Simulation summary

surface reaction AlHBr_ads → AlH_ads + Br_ads on single-crystal Mo(110); optB88-vdW//rev-vdW-DF2 (remark: this method puts whole depositions too far uphill; a bond is so stretched that an adsorbate may be little more than its pieces); energy change of the surface reaction, each species adsorbed on its own: -0.35 eV